According to r2SCAN meta-GGA, rhombohedral perovskite LaCuO3 (10-14) (top layer O, then LaCuO) has a work function of 5.78 eV.
According to r2SCAN meta-GGA, the (001) surface of CaNiAl6 in P4/mmm (ending in half a plane of Ca over Al) has a work function of 3.42 eV.
According to r2SCAN meta-GGA, HoCuAl (11-21) in P-62m, no. 189 (top layer Al, then Cu) has a work function of 4.08 eV.
At the r2SCAN meta-GGA level, SrNi3Ge2 (10-10) in P63/mmc, no. 194 (top layer SrNi, then NiGe) shows a work function of 2.75 eV.